DFT results

At the DFT (LDA) level, TaMo3S8 (P-6m2) (-1.5% biaxial strain in the (0001) plane) shows a density of states within about 0.4 eV of the Fermi level of 0.173 states/eV per atom.